At the PBEsol level, monoclinic PdCaBaO₃ (C2/c, monoclinic) (remark: doubtful: the cell and its end members may not have kept one structure) shows an energy of mixing from Ba2PdO3 and Ca2PdO3 in the Immm structure of 70.48 meV/atom.